First-principles data

a Si dangling bond (backed by three O) near the interface of nitrided SiO2 on Si0.75Ge0.25(110) strained to Si, 6.1 Å into the amorphous SiO2 from interface 1 | HSE06 (remark: one site in one model; this method missed its lab check) | thermodynamic charge transition level ε(+1/0) referenced to the Si<sub>0.75</sub>Ge<sub>0.25</sub> valence band maximum: 0.09 eV